{"formula": "Gd-doped tetragonal (P42/nmc) HfO2 with Gd on 12.5% of cation sites and compensating vacancies on 3.12% of O sites", "case": "lattice-matched to the polar phase's (111) plane under +2% biaxial strain, own minimum-energy orientation, cation disorder from a single Hf28Gd4O62 SQS", "xc": "DFT (PBEsol)", "remark": "the same calculation in r2SCAN+rVV10 missed its lab check; the tetragonal cell is distorted, and is tetragonal only on average", "ΔE relative to the polar Pca2_1 film [meV per formula unit]": -17.9}
{"formula": "Ga-doped antipolar orthorhombic Pbca ZrO2 with 6.25% Ga on the cation sites and 1.56% charge-compensating O vacancies on the O sites", "case": "lattice-matched to the polar phase's (001) plane under -1% biaxial strain, own minimum-energy orientation, cation disorder from a single Zr30Ga2O63 SQS", "xc": "r2SCAN+rVV10", "remark": "not checked against measurements", "ΔE relative to the polar Pca2_1 film [meV per formula unit]": -1.8}
{"formula": "Pca2₁ HfO2 with 6.25% In on cation sites, compensated by vacancies on 1.56% of O sites", "case": "lattice-matched to the polar phase's (111) plane under +2% biaxial strain, own minimum-energy orientation, cation disorder from a single Hf30In2O63 SQS", "xc": "r2SCAN+rVV10", "remark": "not checked against measurements", "ΔE relative to the polar Pca2_1 film [meV per formula unit]": 0.0}
{"formula": "Y-doped antipolar orthorhombic Pbca HfO2 with 12.5% Y on the cation sites and 3.12% charge-compensating O vacancies on the O sites", "case": "lattice-matched to the polar phase's (001) plane under 0% biaxial strain, own minimum-energy orientation, cation disorder from a single Hf28Y4O62 SQS", "xc": "DFT (PBEsol)", "remark": "not checked against measurements", "ΔE relative to the polar Pca2_1 film [meV per formula unit]": -2.3}
{"formula": "polar orthorhombic Hf0.5Zr0.5O2 (space group Pca2₁)", "case": "lattice-matched to the polar phase's (011) plane under +2% biaxial strain, own minimum-energy orientation, cation disorder from a single Hf16Zr16O64 SQS", "xc": "DFT-LDA", "remark": "not checked against measurements", "ΔE relative to the polar Pca2_1 film [meV per formula unit]": 0.0}
{"formula": "Sc-doped antipolar orthorhombic Pbca HfO2 with 6.25% Sc on the cation sites and 1.56% charge-compensating O vacancies on the O sites", "case": "lattice-matched to the polar phase's (111) plane under -3% biaxial strain, own minimum-energy orientation, cation disorder from a single Hf30Sc2O63 SQS", "xc": "r2SCAN meta-GGA", "remark": "not checked against measurements", "ΔE relative to the polar Pca2_1 film [meV per formula unit]": -26.6}
{"formula": "N-doped tetragonal (P42/nmc) ZrO2 with N on 3.12% of anion sites and charge-compensating O vacancies on 1.56% of O sites", "case": "lattice-matched to the (001) plane of the polar phase at +2% biaxial strain, in its own lowest-energy orientation, Zr32O61N2 supercell", "xc": "r2SCAN meta-GGA", "remark": "the same calculation in r2SCAN+rVV10 missed its lab check; the tetragonal cell is distorted, and is tetragonal only on average", "ΔE relative to the polar Pca2_1 film [meV per formula unit]": -26.9}
{"formula": "tetragonal (P42/nmc) Hf0.5Zr0.5O2 with Sr on 3.12% of the cation sites and compensating vacancies on 1.56% of the O sites", "case": "clamped to the polar phase's (111) plane at +3% biaxial strain, in its own lowest orientation, one quasi-random Zr16Hf15SrO63 cell", "xc": "r2SCAN+rVV10", "remark": "this method missed its lab check; the tetragonal cell is distorted, and is tetragonal only on average", "ΔE relative to the polar Pca2_1 film [meV per formula unit]": 0.0}